DFT results

Formula & Symmetry & Case & Method & Mean outward shift of the defect site's first shell of neighbours [Å] & Largest shift of a host atom [Å] \\
\hline
Ge1 Sc2 Si1 V2 & P4mm, #99 & neutral Va$_{\mathrm{Sc}}$ center (9-fold site), calculated in a cell of 24 atoms & r2SCAN meta-GGA & -0.015 & 0.054 \\
AgSn2InTe4 & P2/m & neutral Sn-on-Te antisite (next to 1 Ag, 2 In and 3 Sn), 32-atom cell & r2SCAN meta-GGA & -0.073 & 0.152 \\